Computed values

- tetragonal Pd6SnAs [P4/mmm]: r2SCAN meta-GGA E_form -0.33 eV per atom
- monoclinic C10H18CdO9 [C2/c]: r2SCAN+rVV10 E_form -0.68 eV per atom
- monoclinic RhPt2B [Cm]: r2SCAN meta-GGA E_form -0.19 eV per atom
- tetragonal BaAuZn2P [I4mm]: r2SCAN meta-GGA E_form -0.63 eV per atom
- monoclinic La6YAg2 [C2/m]: r2SCAN meta-GGA E_form -0.12 eV per atom
- BiSb3 [Pmm2]: r2SCAN+rVV10 E_form 0.01 eV per atom
- monoclinic Cu3SbS2 [C2/m]: r2SCAN meta-GGA E_form -0.14 eV per atom
- Mg5Pd2Ga5 [C2/m]: r2SCAN meta-GGA E_form -0.36 eV per atom
- cubic K4PdPu3O12 [Im-3m]: r2SCAN+U E_form -2.29 eV per atom
- tetragonal TiVCr [I4mm]: r2SCAN meta-GGA E_form 0.05 eV per atom
- YNiRh2Si2 [Imma]: r2SCAN meta-GGA E_form -1.01 eV per atom
- Ba3Rh2Sn3 [Cmcm]: r2SCAN meta-GGA E_form -0.64 eV per atom
- Sr2Ag3InGe4 [P-4m2]: r2SCAN meta-GGA E_form -0.33 eV per atom
- rhombohedral BaMgAg4Zn2 [R-3m]: r2SCAN meta-GGA E_form -0.12 eV per atom
- orthorhombic CeNiIn4 [Cmcm]: r2SCAN meta-GGA E_form -0.46 eV per atom
- LiReBr6 [C2/m]: r2SCAN+rVV10 E_form -0.67 eV per atom
- SrLa14Mg [P4/mmm]: r2SCAN meta-GGA E_form 0.04 eV per atom
- tetragonal CaNiAs [I4_1md]: r2SCAN meta-GGA E_form -0.90 eV per atom
- Ba6BiTe2At3 [C2/m]: r2SCAN+rVV10 E_form -1.68 eV per atom
- orthorhombic Ni2PaRuO8 [Cmmm]: r2SCAN+U E_form -1.84 eV per atom
- orthorhombic HfFeSn [Cmcm]: r2SCAN meta-GGA E_form -0.14 eV per atom
- Tl3HSe2O8 [C2/m]: r2SCAN meta-GGA E_form -0.88 eV per atom
- tetragonal La5Pd2Sn [I4/mcm]: r2SCAN meta-GGA E_form -0.69 eV per atom
- orthorhombic Rb4U3O10 [Cmmm]: r2SCAN+U E_form -3.00 eV per atom